Calculated properties

Pd4Cu2B in C2/m by r2SCAN meta-GGA -> states at the Fermi level per eV per atom of its element (Pd 4d) 0.22, states at the Fermi level per eV per atom of its element (Cu 3d) 0.14, states at the Fermi level per eV per atom of its element (B 2p) 0.24
YRhAl₁₁ in C2/m by r2SCAN meta-GGA -> states at the Fermi level per eV per atom of its element (Y 4d) 0.63, states at the Fermi level per eV per atom of its element (Rh 4d) 0.38, states at the Fermi level per eV per atom of its element (Al 3p) 0.23